Computed values

(100)-oriented HfCoSi surface (P4/nmm), slab thickness = 9.2 Å by r2SCAN+rVV10 → specific surface energy 2.9 J/m^2
(112̄0)-oriented KInO₂ surface (P6₃/mmc), slab thickness = 5.0 Å by HISS (remark: doubtful: it includes the strain energy of another functional's geometry) → specific surface energy 1.0 J/m^2
(100)-oriented Pb₄STe₃ surface (C2/m), slab thickness = 21.8 Å by DFT-LDA → specific surface energy 0.5 J/m^2
(112̄0)-oriented ULa₂O₆ surface (P3̄m1), slab thickness = 7.8 Å by DFT (PBEsol) → specific surface energy 0.9 J/m^2
(101̄0)-oriented Ta₂Co₃Si surface (P6₃/mmc), slab thickness = 12.5 Å by DFT (PBEsol) → specific surface energy 3.3 J/m^2
NbMo3 (R-3m), (0001) surface, 3.7 Å film by PET-MAD-S 1.6 (machine-learned potential) → specific surface energy 3.0 J/m^2
(100)-oriented IrGeP surface (Pmn2₁), slab thickness = 10.1 Å by optB86b-vdW (remark: doubtful: it includes the strain energy of another functional's geometry) → specific surface energy 1.9 J/m^2
FrCdP (P4/nmm), (100) surface, 11.2 Å film by PET-MAD-S 1.6+D3(BJ) (machine-learned potential) → specific surface energy 0.5 J/m^2
(001)-oriented ZrTaSi surface (I4/mmm), slab thickness = 21.9 Å by r2SCAN meta-GGA → specific surface energy 1.9 J/m^2
(100)-oriented Cs₂CuBrCl₆ surface (I4/mmm), slab thickness = 7.5 Å by PET-OMAD-S (machine-learned potential) → specific surface energy 0.1 J/m^2
(100)-oriented V₃PtN surface (C2/m), slab thickness = 17.6 Å by HSE03 (remark: doubtful: it includes the strain energy of another functional's geometry) → specific surface energy 2.7 J/m^2
ZnRhF6 (R-3), (10-10) surface, 5.8 Å film by DFT (PBEsol) → specific surface energy 0.3 J/m^2